Calculated properties

crystal & space group & system & method & remark & result \\
\hline
RuPt3 & P4/mmm & (110) surface, 5.8 Å film & HSE06 & - & work function φ 5.48 eV \\
Tl2VCl5F & I4mm, tetragonal & - & r2SCAN & - & harmonic mean of the directional hole effective masses 1.196 m_e; highest spin magnetic moment among all atomic sites 1.002 μ_B \\
LiRhS2 & P-3m1, trigonal & (10-10) facet, 12.4 Å slab & LDA & - & ionization potential (IP) 5.59 eV \\
Lu3Te2SeH3 & R32, rhombohedral & - & SCAN+rVV10 & - & mean atomic volume 17.0 Å3/atom \\
ordered Cs1.5Rb0.5PdSe2 & Cm, monoclinic & - & HSE06 & - & formation energy from the elements -1.04 eV/atom \\
MgHg4STe4 & I-4m2 & (100) surface, 9.1 Å film & r2SCAN & - & computed band gap 0.88 eV \\
InGaAlN3 & P6_3mc, hexagonal & Ti_In, substituted fraction x = 1/8 & r2SCAN & doubtful & energy of substitution -2.73 eV \\
Ti3CuAl2 & P2/m, monoclinic & neutral Al_Cu, relative to the pure elements, supercell of 24 atoms & OFR2 & doubtful: it includes the strain energy of another functional's geometry & E_f -0.79 eV \\
HfTi2C3 & I4/mmm, tetragonal & (110) facet, 13.3 Å slab & HSE06 & doubtful: it includes the strain energy of another functional's geometry & E_surf 1.68 J/m2 \\
HfTa5Ag2 & P-4m2 & - & BEEF-vdW & - & DOS near E_F (about ±0.4 eV) 1.015 states/eV per atom \\
Ti4N3 & Cmmm & - & TPSS & - & DOS near E_F (about ±0.4 eV) 0.491 states/eV per atom \\
Cr5Ir & P4/mmm, tetragonal & - & PBEsol & - & DOS near E_F (about ±0.4 eV) 1.110 states/eV per atom \\
FeNi5 & P4/mmm, tetragonal & (110) facet, 3.5 Å slab & PBEsol & - & DOS near E_F (about ±0.2 eV) 1.504 states/eV per atom; spin polarisation of the electronic states near the Fermi level -76.72 %; highest spin magnetic moment among all atomic sites 2.963 μ_B \\
Sc3Al5Ir4Co2Ni2 & Pm, monoclinic & - & r2SCAN & doubtful & Sc4Ir2CoNi–Al4Ir2CoNi mixing energy (R-3m endmembers as reference) -37.32 meV/atom \\
CaCrP2O7 & P-1, triclinic & neutral V_O (site 2 of 7), cell size N_atoms = 44 & r2SCAN+rVV10 & not the ground state & net magnetic moment of the simulation cell (spin only) 16 μ_B; highest spin magnetic moment among all atomic sites 3.301 μ_B \\
ordered Mg0.8Zn0.2S0.2Te0.6Se0.2 & P1, triclinic & - & SCAN0 & - & computed band gap 3.91 eV \\